SnWTe₄ (space group P-6m2) was studied in rev-vdW-DF2, where its formation energy equals 0.04 eV/atom.

Within PW91, TaSi₅C₂Ge₄ (space group Pm) (remark: doubtful: it includes the strain energy of another functional's geometry) is found to have a formation energy of 0.25 eV/atom.

Within DFT-LDA, Al₃As₂Bi (space group P3m1) is found to have a formation energy of -0.23 eV/atom.

NaAgO (space group I4/mmm) (started as I-4m2) was studied in r2SCAN meta-GGA, where its formation energy equals -0.94 eV/atom.

Cs₂RhCl₃I₃ (space group R3m) was studied in DFT (PBEsol), where its formation energy equals -1.13 eV/atom.

vanadium pentoxide (space group Pbam) was studied in RPBE (remark: doubtful: it includes the strain energy of another functional's geometry), where its formation energy equals -2.17 eV/atom. Measurements on V2O5 (Pmmn) find a formation enthalpy of -380.6 kcal/mol, or -2.358 eV/atom (298 K).

Within DFT (PBE), TaNb3As2P2 (space group Cm) is found to have a formation energy of -0.84 eV/atom.

Within DFT (PBE), ScYAlN3 (space group Imm2) (remark: doubtful: it includes the strain energy of another functional's geometry) is found to have a formation energy of -1.40 eV/atom.

La₂AlLuO₆ (space group Pm) was studied in DFT (PBE), where its formation energy equals -3.31 eV/atom.

CdSnCu₂S₄ (space group C2) was studied in r2SCAN+D3(BJ) (remark: doubtful: it includes the strain energy of another functional's geometry), where its formation energy equals -0.40 eV/atom.

Fe₆Co₅Ni (space group Cmmm) was studied in PET-OMat-S (machine-learned potential), where its formation energy equals -0.03 eV/atom.

Y₂Sc₃InN₆ (space group Cm) was studied in DFT (PBE), where its formation energy equals -1.44 eV/atom.

ordered KCl₀.₅Br₀.₅ (space group P4mm) was studied in AM05 (remark: doubtful: it includes the strain energy of another functional's geometry), where its formation energy equals -1.76 eV/atom.

Bi₂TiCrO₈ (space group I-4) was studied in WC (remark: doubtful: it includes the strain energy of another functional's geometry), where its formation energy equals -1.89 eV/atom.

HfW₂TiSi₄ (space group Pm) was studied in DFT-LDA (remark: doubtful: it includes the strain energy of another functional's geometry), where its formation energy equals -0.45 eV/atom.

TaVCo₆ (space group P-6m2) was studied in DFT (PBEsol), where its formation energy equals -0.22 eV/atom.

A sheet of FeGaO2I2 was studied in DFT (PBEsol), where its formation energy equals -1.02 eV/atom.

ordered Sn₀.₃₇₅Ge₀.₆₂₅ (space group Cm) was studied in RPBE (remark: doubtful: it includes the strain energy of another functional's geometry), where its formation energy equals 0.06 eV/atom.

Within DFT (PBEsol), Hf₄Pt₃NiGe₄ (space group R3m) is found to have a formation energy of -0.93 eV/atom.

TiMoN2 (space group P4/mmm) was studied in RPBE (remark: doubtful: it includes the strain energy of another functional's geometry), where its formation energy equals -0.91 eV/atom.

Within DFT (PBEsol), YScInN₃ (space group Imm2) is found to have a formation energy of -1.23 eV/atom.

Within PBE+D3, GaB₅N₄P₂ (space group P3m1) (remark: doubtful: it includes the strain energy of another functional's geometry) is found to have a formation energy of 0.11 eV/atom.

SrMnAs₂O₇ (space group P-1) was studied in PBE+U, where its formation energy equals -2.21 eV/atom.

NaLaSn2O6 (space group I-42m) was studied in revPBE (remark: doubtful: it includes the strain energy of another functional's geometry), where its formation energy equals -1.92 eV/atom.